First-principles data

When WF<sub>3</sub>(ads) → WF<sub>2</sub>(ads) + F(ads) on Si-terminated tetragonal WSi<sub>2</sub>(112) is calculated with optB88-vdW//rev-vdW-DF2 (remark: the same calculation in rev-vdW-DF2 missed its lab check; further bonds break past the saddle), the E<sub>a</sub> from the adsorbed reactant is 0.02 eV.

When Al(CH3)Cl2(ads) → AlCl2(ads) + CH3(ads) on mixed-terminated (Al/Co) CoAl(110) is calculated with RPBE//rev-vdW-DF2, the E<sub>a</sub> from the adsorbed reactant is 0.63 eV and the energy of the activated complex relative to the reactant in the gas phase is -0.15 eV.

We ran RPBE//rev-vdW-DF2 on cleavage of chlorine from surface-bound CH<sub>3</sub>Cl, with CH<sub>3</sub> and Cl both staying adsorbed, on Al<sub>3</sub>Ti(110) terminated by aluminum and found that its E<sub>a</sub> from the adsorbed reactant is 0.88 eV and its energy of the activated complex relative to the reactant in the gas phase is 0.93 eV.

When the reaction CH3F* → CH3* + F* on Si-terminated MnP-type RhSi(011) (axes b < a < c) is calculated with rev-vdW-DF2 (remark: this method missed its lab check; a structure isn't fully relaxed), the E<sub>a</sub> from the adsorbed reactant is 0.49 eV and the energy of the activated complex relative to the reactant in the gas phase is 0.19 eV.

When the surface dissociation step AlCl2F* + * → AlClF* + Cl* on Al/Rh-terminated RhAl(110) is calculated with optB88-vdW//rev-vdW-DF2 (remark: the same calculation in rev-vdW-DF2 missed its lab check; the saddle has no imaginary mode on a rigid slab), the E<sub>a</sub> from the adsorbed reactant is 0.19 eV and the energy of the activated complex relative to the reactant in the gas phase is -1.88 eV.

When H<sub>2</sub>* → 2 H* on I-precovered Rh(111) (6.0 I/nm²) (lateral cell area: 1.01 nm²) is calculated with r2SCAN+rVV10//rev-vdW-DF2 (remark: the same calculation in rev-vdW-DF2 missed its lab check on clean surfaces' barriers; the slab's lower magnetic state isn't used), the E<sub>a</sub> from the adsorbed reactant is 0.03 eV, the reverse E<sub>a</sub> relative to isolated adsorbed products is 0.40 eV, the energy of the activated complex relative to the reactant in the gas phase is -0.43 eV and the ΔΔE_TS (covered − clean, each vs. gas phase) is 0.21 eV.

When CH<sub>2</sub>C(O)CHC(CH)O(ads) → CH<sub>2</sub>C(O)CHC(C)O(ads) + H(ads) on the Co(0001) surface is calculated with optB88-vdW//rev-vdW-DF2 (remark: the same calculation in rev-vdW-DF2 missed its lab check), the E<sub>a</sub> from the adsorbed reactant is 0.66 eV.

When the reaction Al(CH3CH(CH2)CH3)2(iPr-amd)* → Al(CH3CH(CH2)CH3)2* + iPr-amd* on Al/Ni-terminated NiAl(110) (iPr-amd: N,N'-diisopropylacetamidinate) is calculated with optB88-vdW//rev-vdW-DF2 (remark: the same calculation in rev-vdW-DF2 missed its lab check; a much lower path may exist; only an estimate, as no saddle converged), the E<sub>a</sub> from the adsorbed reactant is 1.53 eV and the energy of the activated complex relative to the reactant in the gas phase is 0.19 eV.

When the reaction Ir(C2H4)2(Cp)* → Ir(C2H4)2* + (Cp)* on Ir(111) is calculated with optB88-vdW//rev-vdW-DF2 (remark: the same calculation in rev-vdW-DF2 missed its lab check; the path may rise further; only an estimate, as no saddle converged), the E<sub>a</sub> from the adsorbed reactant is 0.62 eV and the energy of the activated complex relative to the reactant in the gas phase is -0.50 eV.

We ran r2SCAN+rVV10//rev-vdW-DF2 on the reaction Al(CH3)2Cl* → Al(CH3)2* + Cl* on Al-terminated θ-CuAl2(001) (remark: the same calculation in rev-vdW-DF2 missed its lab check) and found that its E<sub>a</sub> from the adsorbed reactant is 0.51 eV and its energy of the activated complex relative to the reactant in the gas phase is -0.94 eV.

We ran RPBE//rev-vdW-DF2 on cleavage of hydrogen from surface-bound AlH<sub>2</sub>(CH<sub>3</sub>), with AlH(CH<sub>3</sub>) and H both staying adsorbed, on RuAl(100) terminated by aluminum (remark: the saddle has no imaginary mode on a rigid slab) and found that its E<sub>a</sub> from the adsorbed reactant is 1.07 eV and its energy of the activated complex relative to the reactant in the gas phase is -0.85 eV.

We ran optB88-vdW//rev-vdW-DF2 on the dissociation of adsorbed NH<sub>3</sub> into adsorbed NH<sub>2</sub> and H on NH-precovered Mo(110) (7.1 NH per nm²) (lateral cell area: 1.12 nm²) (remark: the same calculation in rev-vdW-DF2 missed its lab check on clean surfaces' barriers; the layer rearranges into a lower form than its reference; the layer has a lower arrangement that the search missed; counts from the reactant's rearranged layer; the search may have missed a lower arrangement of the layer) and found that its E<sub>a</sub> from the adsorbed reactant is 0.68 eV.

When the reaction HiPr-amd* → iPr-amd* + H* on Si-terminated NiSi2(111) (HiPr-amd: N,N'-diisopropylacetamidine, iPr-amd: N,N'-diisopropylacetamidinate) is calculated with RPBE//rev-vdW-DF2, the E<sub>a</sub> from the adsorbed reactant is 0.87 eV and the energy of the activated complex relative to the reactant in the gas phase is 0.93 eV.

When the reaction Ti(CH<sub>3</sub>)(a) → Ti(CH<sub>2</sub>)(a) + H(a) on Al-terminated γ-TiAl(110) is calculated with RPBE//rev-vdW-DF2 (remark: may include the slab's own magnetism; the barrier may be too low, as DFT didn't follow the whole path), the E<sub>a</sub> from the adsorbed reactant is 0.86 eV.

We ran rev-vdW-DF2 on the reaction Ti(CH3CH(CH3)O)2* → Ti(CH3CH(CH3)O)(CH3C(CH3)O)* + H* on N/Ti-terminated TiN(100) (remark: this method missed its lab check; the barrier may be too low, as DFT didn't follow the whole path; the top lies below the separated reactants or products) and found that its E<sub>a</sub> from the adsorbed reactant is 0.78 eV.

When the reaction C2H6* → C2H5* + H* on Cu(111) is calculated with optB88-vdW//rev-vdW-DF2 (remark: the same calculation in rev-vdW-DF2 missed its lab check), the E<sub>a</sub> from the adsorbed reactant is 1.53 eV and the energy of the activated complex relative to the reactant in the gas phase is 1.27 eV.

We ran r2SCAN+rVV10//rev-vdW-DF2 on the reaction Ru(CF3C(O)CC(CF3)O)(hfac)(CO)2* → Ru(hfac)(CO)2* + CF3C(O)CC(CF3)O* on Ru(0001) (hfac: hexafluoroacetylacetonate) (remark: the same calculation in rev-vdW-DF2 missed its lab check; close to its periodic image, so may depend on the cell's size) and found that its E<sub>a</sub> from the adsorbed reactant is 0.93 eV.

When the elementary step Mo(NH<sub>2</sub>)Cl<sub>2</sub>* → Mo(HCl)(NH)Cl* on β-Mo<sub>2</sub>N(001) with Mo/N termination is calculated with optB88-vdW//rev-vdW-DF2 (remark: the same calculation in rev-vdW-DF2 missed its lab check; only an estimate, as no saddle converged), the E<sub>a</sub> from the adsorbed reactant is 2.28 eV.

When the reaction SiCl3N(C(CH3)(NCH(CH3)2))(CH(CH3)2)* → iPr-amd* + SiCl3* on Si-terminated CoSi2(111) (iPr-amd: N,N'-diisopropylacetamidinate) is calculated with rev-vdW-DF2 (remark: this method missed its lab check; a lower, chelated state may have been missed; a lower path, on which other bonds change too, may exist), the E<sub>a</sub> from the adsorbed reactant is 2.17 eV.

We ran RPBE//rev-vdW-DF2 on *SiI<sub>2</sub> → *SiI + *I on the Ni/Si-terminated NiSi(111) facet (remark: the surface itself rearranges; a bond is so stretched that an adsorbate may be little more than its pieces; the saddle has no imaginary mode on a rigid slab; the barrier may be too low, as DFT didn't follow the whole path) and found that its E<sub>a</sub> from the adsorbed reactant is 0.02 eV.

We ran r2SCAN+rVV10//rev-vdW-DF2 on CHC(ads) → C2(ads) + H(ads) on the Pt(111) surface (remark: the same calculation in rev-vdW-DF2 missed its lab check) and found that its E<sub>a</sub> from the adsorbed reactant is 1.51 eV.

When the step c-[CH(SiI)CHCHCHCH](ad) → c-[CH(Si)CHCHCHCH](ad) + I(ad) on the Si-terminated (112) facet of tetragonal-phase MoSi<sub>2</sub> is calculated with r2SCAN+rVV10//rev-vdW-DF2 (remark: the same calculation in rev-vdW-DF2 missed its lab check; close to its periodic image, so may depend on the cell's size; the saddle is mainly another motion than the bond's breaking), the E<sub>a</sub> from the adsorbed reactant is 0.69 eV.

We ran optB88-vdW//rev-vdW-DF2 on I transfer from adsorbed cyclo[C(CH<sub>3</sub>)(SiI<sub>3</sub>)CHCHCHCH] to the Si-terminated PtSi(011) surface (indexed with b < a < c) to form adsorbed cyclo[C(CH<sub>3</sub>)(SiI<sub>2</sub>)CHCHCHCH] (remark: the same calculation in rev-vdW-DF2 missed its lab check) and found that its E<sub>a</sub> from the adsorbed reactant is 0.50 eV and its energy of the activated complex relative to the reactant in the gas phase is -1.40 eV.

We ran optB88-vdW//rev-vdW-DF2 on the reaction CN* → C* + N* on N-terminated ε-TaN(10-11) (remark: the same calculation in rev-vdW-DF2 missed its lab check) and found that its E<sub>a</sub> from the adsorbed reactant is 2.18 eV.